Calculated properties

At the r²SCAN+rVV10 level, RbPrSe4 (space group P4/nbm) shows a m_e* in the ab plane of 0.35 mₑ and a conduction-band effective mass along c of 2.9 mₑ. According to r²SCAN+U+rVV10, Na₂Mn₂Br₇ (space group #12) has a m_e* (9° from [101̄]) of 0.58 mₑ, an electron m* (∥ b) of 1.3 mₑ and a m_e* (2° from [101]) of 3.0 mₑ. At the r²SCAN+rVV10 level, C₃₄H₂₈O₂ (space group #2) shows a m_e* (21° from [101]) of 3.3 mₑ, a m_e* (9° from [11̄1̄]) of 18 mₑ and a m_e* (12° from [110]) of 28 mₑ. At the r2SCAN level, Na₄BaO₃ (space group #9) shows a m_e* at 2° from c of 0.38 mₑ, an electron m* (∥ b) of 0.42 mₑ and an effective electron mass at 2° to the a* axis of 0.45 mₑ. At the r²SCAN+rVV10 level, CsTlCu₂I₄ (space group #23) shows a conduction-band effective mass along c of 1.6 mₑ, a m_e*[100] of 1.9 mₑ and an electron m* (∥ b) of 4.4 mₑ. According to r²SCAN+rVV10, NaTlB2Br8 (space group R-3) has a m_e* in the ab plane of 1.2 mₑ and a conduction-band effective mass along c of 4.0 mₑ. According to r²SCAN+rVV10, Pb₂Cu₂Br₇ (space group #12) has an effective electron mass m*_e (∥ [101̄]) of 3.5 mₑ, an electron m* (∥ b) of 16 mₑ and a m_e* (19° from [101]) of 16 mₑ. At the r²SCAN+rVV10 level, AcCd3P3 (space group P63/mmc) shows a m_e* in the ab plane of 0.46 mₑ and a conduction-band effective mass along c of 0.91 mₑ. According to r²SCAN+rVV10, Nd₂USe₅ (space group #62) has an electron m* (∥ b) of 0.96 mₑ, a m_e*[100] of 1.5 mₑ and a conduction-band effective mass along c of 2.1 mₑ. According to r²SCAN+U, Na₂InCrF₈ (space group #65) has a conduction-band effective mass along c of 2.2 mₑ and an electron m* (∥ b) of 19 mₑ. At the r2SCAN level, magnesium hexafluorogermanate (space group #148) shows a m_e* in the ab plane of 0.68 mₑ and a conduction-band effective mass along c of 0.63 mₑ. According to r²SCAN+U, MnP₂O₇ (space group #4) has an electron m* (∥ b) of 2.5 mₑ and an electron mass 2° off the a-axis of 4.2 mₑ. At the r²SCAN+rVV10 level, CsH (space group Cmcm) shows an electron m* (∥ b) of 0.38 mₑ, a m_e*[100] of 0.42 mₑ and a conduction-band effective mass along c of 0.59 mₑ. According to r²SCAN+U, Nb₃V(PO₄)₆ (space group #1) has a m_e* (20° from [011̄]) of 6.4 mₑ, an effective electron mass along a* of 6.7 mₑ and a m_e* at 12° from c of 8.0 mₑ. At the r²SCAN+U level, BaMn₂Fe₄O₁₁ (space group #9) shows an electron m* (∥ b) of 3.7 mₑ, an electron mass 12° off the a-axis of 5.0 mₑ and an electron effective mass m_e* at 12° from the (001) normal of 22 mₑ. According to r²SCAN+rVV10, DyIBr₂ (space group #12) has a m_e* (2° from [101]) of 0.63 mₑ, an electron m* (∥ b) of 0.65 mₑ and a m_e* (4° from [101̄]) of 2.2 mₑ. According to r2SCAN, Cs₃Rb₂OsO₆ (space group #12) has a m_e* (2° from [101]) of 1.3 mₑ, an electron m* (∥ b) of 5.9 mₑ and an effective electron mass m*_e (∥ [101̄]) of 7.3 mₑ. At the r2SCAN level, Rb₂Sr₂TeO₆ (space group #12) shows a m_e* (15° from [101]) of 0.46 mₑ, an electron m* (∥ b) of 0.50 mₑ and a m_e* (9° from [101̄]) of 0.56 mₑ. At the r²SCAN+rVV10 level, C₁₄H₂₀N₂O₄ (space group #15) shows an effective electron mass m*_e (∥ [101]) of 3.9 mₑ, an electron m* (∥ b) of 8.8 mₑ and a m_e* (5° from [101̄]) of 20 mₑ. At the r2SCAN level, K₂Cd(TeO₃)₂ (space group #166) shows a m_e* in the ab plane of 1.5 mₑ and a conduction-band effective mass along c of 18 mₑ. According to r2SCAN, calcium zirconium phosphate (space group #148) has a m_e* in the ab plane of 25 mₑ and a conduction-band effective mass along c of 6.9 mₑ. According to r²SCAN+rVV10, CuH10As4O16 (space group P-1) has an electron mass 26° off the a-axis of 14 mₑ. According to r²SCAN+rVV10, Sn₂NbCl₈ (space group #12) has a m_e* (19° from [101̄]) of 2.2 mₑ, a m_e* (19° from [101]) of 3.6 mₑ and an electron m* (∥ b) of 5.3 mₑ. At the r²SCAN+rVV10 level, C₁₂H₈O₄ (space group #2) shows a m_e* (12° from [011̄]) of 0.91 mₑ, an electron mass 3° off the a-axis of 2.2 mₑ and a m_e* (16° from [011]) of 5.1 mₑ.